Simulation summary

YTiAg4 (Cmmm) | GGA-PBEsol | ρ0λ averaged over transport directions: 23.60 10⁻¹⁶ Ω m² | isotropic Poisson ratio (VRH): 0.380 | polycrystalline longitudinal sound velocity: 4.081 km/s | shear sound speed (polycrystalline): 1.795 km/s | Debye temperature (elastic): 228.3 K
V2CuC (#166) | GGA-PBEsol | ρ0λ averaged over transport directions: 9.760 10⁻¹⁶ Ω m² | resistivity–mean free path product in the basal plane: 9.139 10⁻¹⁶ Ω m² | ρ0λ along c: 11.29 10⁻¹⁶ Ω m² | isotropic Poisson ratio (VRH): 0.282 | polycrystalline longitudinal sound velocity: 6.947 km/s | shear sound speed (polycrystalline): 3.828 km/s